Calculated properties

- Pb2Sc9N6S2 (P-3m1): DFT-r2SCAN net magnetic moment μ 0.0 μ_B/atom
- Tm2Rh3Ge5 (C2/c): DFT-r2SCAN (remark: 4f moments left out) net magnetic moment μ 0.0 μ_B/atom
- LuIn3O6 (P1, no. 1): DFT-r2SCAN net magnetic moment μ 0.0 μ_B/atom
- Ni4GeAs (P21/m): DFT-r2SCAN net magnetic moment μ 0.0 μ_B/atom
- CsSc4S6 (P2/m, no. 10): DFT-r2SCAN net magnetic moment μ 0.0 μ_B/atom
- TiTa2Nb2Ni14Te (P-4m2, no. 115): DFT-r2SCAN net magnetic moment μ 0.0 μ_B/atom
- K3Dy(AsO4)2 (P-3m1, no. 164): DFT-HSE06 (remark: 4f moments left out) net magnetic moment μ 0.0 μ_B/atom
- AuInTe2 (R-3m, no. 166): DFT-r2SCAN net magnetic moment μ 0.0 μ_B/atom
- TiMoTe (I4/mmm): DFT-r2SCAN net magnetic moment μ 0.0 μ_B/atom
- Cu4Al6P16S (Fd-3m, no. 227): r2SCAN+rVV10 net magnetic moment μ 0.0 μ_B/atom
- Cs3CuU4V4O24 (P1, no. 1): DFT-r2SCAN net magnetic moment μ 0.0 μ_B/atom
- Pb7GdTh8Cl48 (P-3, no. 147): r2SCAN+rVV10 (remark: the magnetic order is undecided) net magnetic moment μ 0.1 μ_B/atom
- TeO3 (R-3c): DFT-HSE06 net magnetic moment μ 0.0 μ_B/atom
- Ba7Ru8O32 (P-4, no. 81): DFT-r2SCAN (remark: the magnetic order is undecided) net magnetic moment μ 0.3 μ_B/atom
- AcSc15Te16 (P-3m1, no. 164): DFT-r2SCAN net magnetic moment μ 0.0 μ_B/atom
- NaSr3Pb3Cl13 (R3, no. 146): DFT-r2SCAN net magnetic moment μ 0.0 μ_B/atom
- La3Si6N11 (P4bm, no. 100): DFT-r2SCAN net magnetic moment μ 0.0 μ_B/atom
- Ca3MgGa6O12(O2) (R3m, no. 160): DFT-HSE06 net magnetic moment μ 0.0 μ_B/atom
- calcium hafnate (CaHfO3) (P42mc, no. 105): DFT-r2SCAN net magnetic moment μ 0.0 μ_B/atom
- LiGdZn6Ni8(CN)32 (P222, no. 16): DFT-r2SCAN (remark: the magnetic order is undecided) net magnetic moment μ 0.1 μ_B/atom
- ordered Ga0.25Al0.75P (Pmn21, no. 31): DFT-r2SCAN net magnetic moment μ 0.0 μ_B/atom
- Sn2GeO6 (P21/c): DFT-r2SCAN net magnetic moment μ 0.0 μ_B/atom
- LaAg35 (P4/mmm, no. 123): DFT-r2SCAN net magnetic moment μ 0.0 μ_B/atom
- Co3NiPt4 (P4mm): DFT-r2SCAN net magnetic moment μ 1.0 μ_B/atom